DFT results

dissociation of adsorbed Al(C2H5)3Cl into Al(C2H5)3* and Cl* on Al-terminated Al3Ti(110) by optB88-vdW//rev-vdW-DF2 (remark: the same calculation in rev-vdW-DF2 missed its lab check; only an estimate, as no saddle converged; a reactant or product has no intact minimum; further bonds break past the saddle) → ETS − EIS, with the adsorbed reactant as initial state 0.41 eV